Simulation summary

We ran HSE06 on Ca7MgC16 [Fmmm] and found that its energy of formation is 0.04 eV/atom.
When a (001)-oriented surface of Mo2VO6 [P42/mnm] (16.6 Å film) is calculated with PBEsol, the surface energy is 1.52 J/m2.